| Formula | Space group | Method | Volume per atom [A^3/atom] |
|---|---|---|---|
| CoIrMo4TaW | Pmm2, No. 25 | DFT-r2SCAN | 15.3 |